Simulation summary

Calculations on the N in-diffusion saddle point for the mixed Co–Si termination of CoSi(100) (the most weakly bound atom of an adsorbed layer of 5.1 N atoms/nm² (4 per cell), with the others left on the surface, between its most stable site on the surface and that up to 2.15 Å deep) with rev-vdW-DF2 (remark: the saddle leads to a state with a displaced host atom) yield a height of N above the clean surface's top atoms of 0.34 Å, a distance from N to the nearest Si of 1.72 Å, a distance from N to the nearest Co of 1.99 Å, a distance from N to the nearest other N of the layer of 2.65 Å and a Bader charge of N of -1.76 e.

Calculations on interstitial N in the subsurface of Si/Ti-terminated Ti5Si3(0001) (the most weakly bound atom of an adsorbed layer of 10.4 N atoms/nm² (5 per cell), with the others left on the surface, most stable site up to 2.15 Å deep) with rev-vdW-DF2 (remark: metastable, as a structure with one of the layer's atoms under the surface lies lower) yield a height of N above the clean surface's top atoms of -1.39 Å, a distance from N to the nearest Ti of 2.09 Å, a distance from N to the nearest other N of the layer of 2.91 Å and a Bader charge of N of -1.73 e.